First-principles data

With evGW0@PBEsol, we obtain for monoclinic AuAlS2 in C2/c (biaxially strained by +1.5% in the (001) plane) a calculated min. direct gap of 1.889 eV. Calculations on tetragonal CaPbTe2 in P4/mmm with MS-PBEl yield an electron band mass of 0.13 m₀. With r²SCAN-L, we obtain for tetragonal LaPtGe3 in I4mm a N(E) within ~0.2 eV of EF of 0.269 states/eV per atom. Calculations on Ge5Si2C in P3m1 (-0.75% uniaxial strain along [11-20]) with r2SCAN meta-GGA yield an a-axis lattice constant of 3.789 angstrom, a unit-cell parameter c of 12.44 angstrom, a ρ of 4.655 g/cm^3, a mean nearest-neighbour distance of 2.226 angstrom, a shortest Ge nearest-neighbour distance of 2.255 angstrom and a maximum first-shell bond length around germanium of 2.461 angstrom. Calculations on BP in P63/mmc (at 2 GPa) with r2SCAN meta-GGA yield a calculated energy gap of 0.00 eV. Experimentally, BP (zinc blende, F-43m) at ambient pressure has a band gap of 2.0 eV. Calculations on Na2MnSnSe4 in I-4 with r2SCAN meta-GGA yield a formation energy per atom of -0.94 eV/atom. Calculations on trigonal HfZr2S6 in P-31m with HSE06+D3(BJ) yield a formation energy per atom of -1.87 eV/atom. Calculations on Hf3Nb3Au2 in R32 with DFT (PBEsol) yield a formation energy per atom of -0.28 eV/atom. Calculations on hexagonal Zr6Ga2Al in P-62m with r²SCAN-L yield a N(E) within ~0.2 eV of EF of 1.185 states/eV per atom. With SevenNet-l3i5 (machine-learned potential), we obtain for Mn2BiS in R-3m a formation energy per atom of -0.09 eV/atom. With HSE06 hybrid DFT, we obtain for monoclinic Pt2Si2S5O in Cm (remark: doubtful: it includes the strain energy of another functional's geometry) a formation energy per atom of -0.84 eV/atom. Calculations on triclinic LaLu3S8 in P1 with DFT (PBEsol) yield a volume per atom of 22.1 Å³ per atom. Calculations on tetragonal KAuC2 in P42/mmc (biaxially strained by -1.2% in the (001) plane) with r²SCAN+rVV10 yield a strain energy Es of 5.359 meV per atom and a mean in-plane normal stress in the tension-positive convention of -3.108 GPa. With r²SCAN+D4, we obtain for tetragonal LiCd2GaS4 in I-42m a hole conductivity effective mass (directional harmonic mean) of 0.520 m₀. With r2SCAN meta-GGA, we obtain for trigonal SrCoO6Br in P312 (+1% strain along the [0001] axis, no transverse cell relaxation) a static dielectric constant ε0 of 10.3. With MACE-MPA-0 (machine-learned potential), we obtain for ZrMo5Ge2 in P-4m2 (remark: without LO-TO splitting) an ω_max(Γ) of 266 1/cm. With r²SCAN+SOC, we obtain for monoclinic AgAl3 in P21/m a volume per atom of 16.2 Å³ per atom. Calculations on orthorhombic BaCaBeSb2 in Cmc21 with SevenNet-0 (machine-learned potential) yield a formation energy per atom of -0.74 eV/atom. Calculations on Cu2ZnHfS4 in I-42m with r2SCAN meta-GGA (remark: without LO-TO splitting) yield an ω_max(Γ) of 373 1/cm. Calculations on monoclinic SnCl3 in C2/m (under an applied pressure of 4 GPa) with PET-OMAD-S+D3(BJ) (machine-learned potential) (remark: doubtful: the cells may differ in a second way, such as a distortion that only some of them made, so their differences needn't come from the stated change) yield a lowest ω_opt(Γ) (< 0 if imaginary) of 42.76 1/cm. Calculations on tetragonal MnFe2ZnN in P4/mmm ((110) biaxial strain, ε∥ = +2%, ε⊥ = 0) with DFT (PBEsol) yield a N(E) within ~0.2 eV of EF of 0.852 states/eV per atom, a spin polarisation near the Fermi level of -21.04 %, a maximum site-projected spin moment of 1.462 μ_B, a strain energy Es of 12.97 meV per atom and a mean in-plane normal stress in the tension-positive convention of 9.887 GPa. With PET-OMat-S (machine-learned potential), we obtain for monoclinic Be2Pb2P3Sb in C2 (in the unit cell of Be2Sn2P3Sb) (remark: without LO-TO splitting) an ω_max(Γ) of 603 1/cm. With r2SCAN meta-GGA, we obtain for La3Y3Bi3Te2Se in Cm (at 4 GPa) a maximum first-shell bond length around tellurium of 3.198 angstrom and a relative volume change of -5.779 %. Calculations on Mg2HfS3O in Cm with HSE12s yield a calculated min. direct gap of 3.478 eV, a hole conductivity effective mass (directional harmonic mean) of 0.629 m₀, a VRH shear modulus G of 25.56 GPa, a Young's modulus (Voigt–Reuss–Hill average) of 63.56 GPa, a ν_VRH of 0.243 and a polycrystalline P-wave velocity of 4.442 km s⁻¹. Calculations on rhombohedral NiCN2 in R-3m with r²SCAN+rVV10 yield a hole conductivity effective mass (directional harmonic mean) of 0.564 m₀ and a maximum site-projected spin moment of 1.510 μ_B. With r²SCAN+D3(BJ)-ATM, we obtain for tetragonal Rb2GeF2Cl4 in I4/mmm (remark: doubtful) a hole conductivity effective mass (directional harmonic mean) of 1.352 m₀. With GAM, we obtain for rhombohedral BeCd3TeS3 in R3m (remark: without LO-TO splitting) an ω_max(Γ) of 412 1/cm. With GLLB-SC, we obtain for rhombohedral ordered Mg0.5Hg0.5S in R3m (under an applied pressure of 2 GPa) a calculated energy gap of 1.91 eV. Calculations on tetragonal LaRuSn3 in I4mm with HSE06 hybrid DFT yield a calculated energy gap of 0.00 eV. Experimentally, LaRuSn3 (Pr3Rh4Sn13 type, Pm-3n) has a band gap of 0 eV (a metal, no gap). Calculations on ZnAl2Te4 in P-42m with DFT (PBEsol) yield a volume per atom of 29.7 Å³ per atom. Calculations on Al2RuGa3 in R-3m with PET-OMat-S (machine-learned potential) yield a volume per atom of 16.2 Å³ per atom. Calculations on monoclinic Li2TeI3Br3 in Cm with optB88-vdW yield a hole conductivity effective mass (directional harmonic mean) of 0.981 m₀, a VRH shear modulus G of 7.24 GPa, a Young's modulus (Voigt–Reuss–Hill average) of 18.55 GPa, a highest zone-center phonon frequency of the computed cell of 275.5 1/cm, a formation energy referenced to the P-31m phases of Li2TeI6 and Li2TeBr6 of 3.373 meV per atom and a ν_VRH of 0.281.